First-principles data

PBE+U predicts that Ca3CrFeO6 (space group No. 167) has a net magnetization of 0.18 μB/atom.
revPBE+D3(BJ) gives In5AlAs6 (space group No. 8) (-1.5% uniaxial deformation along [100]) a calculated electronic band gap of 0.16 eV.
PBEsol predicts that a nanosheet of FeCl2 (iron(II) chloride) (at the lattice parameters of MgCl2) has a mean nearest-neighbor separation of 2.469 Å, a thickness d from the bottommost to the topmost atom of 2.648 Å and an average Fe-site bond length (6 nearest neighbors) of 2.469 Å.
PBEsol gives In2GaYN4 (space group No. 6) (+1% uniaxial deformation along [001]) a harmonic mean of the directional hole effective masses of 1.857 mₑ, a strain-induced change in total energy of 0.624 meV atom⁻¹ and a uniaxial stress (tension positive) of 1.392 GPa.
As measured, AlAs (F-43m) has a shear modulus of 44 GPa, a Young's modulus of 116 GPa and a Poisson's ratio of 0.27. GFN1-xTB (tight binding) gives rock-salt aluminum arsenide (space group No. 225) a Voigt–Reuss–Hill shear modulus of 34.93 GPa, an aggregate Young's modulus Y (VRH) of 92.84 GPa, an elastic stiffness constant C11 of 201.6 GPa, an elastic stiffness constant C12 of 34.82 GPa, an elastic stiffness constant C44 of 17.73 GPa and a Poisson's ratio (Voigt–Reuss–Hill average) of 0.329.
PBEsol predicts that NbTiN2 (space group No. 123) (biaxial ε∥ = +1%, (100) plane) has a calculated electronic band gap of 0.00 eV.
HSE06@PBE gives Ga2AlP3 (space group No. 36) (Cmc21 ordered phase, 44% dissimilar pairs) a calculated electronic band gap of 2.31 eV.
optB88-vdW predicts that VW3 (space group No. 65) has a mean atomic volume of 15.5 A^3/atom.
LDA gives W2Se3Te (space group No. 156) (at 2 GPa) a harmonic mean of the directional hole effective masses of 0.955 mₑ.
vdW-DF predicts that Ba3WS6 (space group No. 225) has a lowest ω_opt(Γ) (< 0 if imaginary) of -103.5 cm^-1.
PBE gives Hf3ZrO8 (space group No. 121) ((100)-plane biaxial strain: +3%, cell clamped out of plane) a mean biaxial stress (tension positive) of 8.659 GPa.
WC predicts that InGa2AlO6 (space group No. 8) (remark: doubtful: it includes the strain energy of another functional's geometry) has a formation energy per atom of -1.97 eV atom⁻¹.